First-principles data

[DFT-PBE] Ni₄Zr₂Sc₂Si₇ in I4/mmm: average volume per atom = 14 Å³ per atom
[DFT-PBEsol] MoFeIr2B2 in Pmn21, -2% biaxial strain in the (010) plane: average volume per atom = 11 Å³ per atom